Task: estimate the DFT (r2SCAN) result for Cr2GaC MAX phase (spin polarisation off).
Answer: volume 10.9 Å³ per atom

Task: estimate the DFT (r2SCAN) result for ScMnPt2 (P4/mmm).
Answer: volume 15.9 Å³ per atom